* Σ73 (661)[1-10] symmetric tilt grain boundary in fcc Al: LAK + Landauer transport (remark: the same calculation in r2SCAN missed its lab check) RA 0.289 fΩ m², mean electron reflectivity 27.9 %, Landauer conductance divided by cross-sectional area 0.9672 ×10¹⁵ S/m²